## Mn2CoRh5Al8 [I4/mmm]
PBEsol results
DOS within ~0.4 eV of E_F: 0.456 states/eV per atom
spin polarization near the Fermi level: -38.36 %
highest spin moment of any atom: 1.721 μB
enthalpy of mixing ΔH_mix from the P4/mmm end members MnCo₃Al₄ and MnRh₃Al₄: 10.04 meV per atom

## tetragonal NaAlSi [P4/nmm, No. 129], neutral Al-on-Si antisite (AlSi), simulation box of 24 atoms
PBEsol results
remark: doubtful
DOS within ~0.4 eV of E_F: 0.185 states/eV per atom

## cubic V₆SnGe [Pm3̄, No. 200], Sb at the Sn position (Sb_Sn), 1-in-4 replacement
WC results
DOS within ~0.4 eV of E_F: 1.308 states/eV per atom

## tetragonal Ba₂IrO₄ [I4/mmm, No. 139], Lu at the Ba position (LuBa), 1-in-10 replacement
r²SCAN+D3(BJ) results
DOS within ~0.4 eV of E_F: 0.418 states/eV per atom

## tetragonal NpOs₂Si₂ [I4/mmm, No. 139]
PBEsol results
DOS within ~0.4 eV of E_F: 1.605 states/eV per atom
spin polarization near the Fermi level: 66.17 %
highest spin moment of any atom: 3.264 μB

## monoclinic TiCu₆Al₆ [C2/m, No. 12]
r²SCAN results
DOS within ~0.4 eV of E_F: 0.308 states/eV per atom

## triclinic ScNi₂Zn₁₀ [P1̄, No. 2], Co at the Ni position (CoNi), 1-in-4 replacement
HSE03 results
DOS within ~0.4 eV of E_F: 0.355 states/eV per atom

## trigonal Ta₂NbCN₂ [P3m1, No. 156], P at the N position (PN) (next to 6 Ta), 1-in-8 replacement
r²SCAN+rVV10 results
DOS within ~0.4 eV of E_F: 0.413 states/eV per atom

## NbPd14Ag [P4/mmm], Pt substituting for Pd (site 1 of 5), 1 in 28
HSE06 results
DOS within ~0.4 eV of E_F: 0.655 states/eV per atom

## orthorhombic Hf₃ZrTi₄As₄ [Amm2, No. 38]
PBEsol results
DOS within ~0.4 eV of E_F: 0.560 states/eV per atom
Voigt–Reuss–Hill shear modulus: 75.67 GPa
VRH Young's modulus: 194.9 GPa
maximum zone-centre phonon frequency ω_max of the modelled cell: 360.6 cm^-1
enthalpy of mixing ΔH_mix from the I4/mmm end members ZrTiAs and HfTiAs: 0.375 meV per atom
Poisson's ratio from the Hill-averaged bulk and shear moduli: 0.288

## monoclinic Zr₂TaSnSe₈ [Pm, No. 6]
r²SCAN+D3(BJ)-ATM results
DOS within ~0.4 eV of E_F: 0.225 states/eV per atom

## cubic Sr₂InSn [Fm3̄m, No. 225], neutral Sn vacancy (VSn), simulation box of 32 atoms
PBEsol results
DOS within ~0.4 eV of E_F: 0.620 states/eV per atom

## monoclinic TaW₂MoSe₈ [Cm, No. 8]
r²SCAN+D3(BJ)-ATM results
DOS within ~0.4 eV of E_F: 0.253 states/eV per atom

## orthorhombic BaPdAgSn₂ [Cmme, No. 67]
LDA results
DOS within ~0.4 eV of E_F: 0.495 states/eV per atom

## cubic Mg₂Sc₆O [Fm3̄m, No. 225], Ni at the Mg position (NiMg), 1-in-8 replacement
LDA results
DOS within ~0.4 eV of E_F: 1.161 states/eV per atom

## orthorhombic La₂Ni₉Si [Cmmm, No. 65], neutral La vacancy (VLa), simulation box of 36 atoms
vdW-DF3-opt2 results
DOS within ~0.4 eV of E_F: 1.135 states/eV per atom

## cubic V₂MoCr [Fm3̄m, No. 225], Mn at the Mo position (Mn_Mo), 1-in-8 replacement
r²SCAN results
DOS within ~0.4 eV of E_F: 0.927 states/eV per atom

## Ba2ScSnO6 [Fm-3m]
BEEF-vdW results
DOS within ~0.4 eV of E_F: 0.732 states/eV per atom

## orthorhombic HfTaNb₆ [Amm2, No. 38]
PBEsol results
DOS within ~0.4 eV of E_F: 1.378 states/eV per atom

## Mo3W3Al8 [Amm2]
SCAN results
DOS within ~0.4 eV of E_F: 0.617 states/eV per atom

## tetragonal NbCrN [P4/nmm, No. 129], neutral N self-interstitial (Nᵢ), simulation box of 24 atoms
OFR2 results
DOS within ~0.4 eV of E_F: 0.448 states/eV per atom

## cubic Mg₄Bi₃ [I4̄3d, No. 220], neutral Bi self-interstitial (Biᵢ), simulation box of 28 atoms
HSE06 results
DOS within ~0.4 eV of E_F: 0.309 states/eV per atom

## Cr15Sb [I41/amd], far pair
r²SCAN+rVV10 results
DOS within ~0.4 eV of E_F: 0.848 states/eV per atom

## tetragonal Mg₃Pt₁₂Ag [P4/mmm, No. 123], neutral Pt vacancy (VPt) (site 3 of 5), simulation box of 32 atoms
r²SCAN-L results
DOS within ~0.4 eV of E_F: 0.769 states/eV per atom